compound, symmetry, system, theory, average outward relaxation of the first-neighbor shell around the defect [angstrom], largest host-atom relaxation distance [angstrom]
WSSe, "P-6m2, hexagonal", "neutral W-on-Se antisite defect (W_Se), 24 atoms per supercell", rev-vdW-DF2, -0.091, 0.091